Simulation summary

r2SCAN on HSE06 geometries gives the Li–F complex (Li(Ga)–F(i)) in wurtzite GaN (charge -2, spin 1/2, about Cs symmetry, nucleus: Ga with 4 N at 1.93 to 1.98 Å, 1.93 Å from the atom with the most spin, mean of 2 alike) a nuclear quadrupole coupling constant (NQCC) of gallium-69 of 19.8 MHz and a net spin within the atom's Voronoi cell of -0.008 electrons.